{"compound": "W6Ag", "space_group": "C2/m", "method": "DFT (r2SCAN)", "smallest interatomic separation [Å]": 2.694}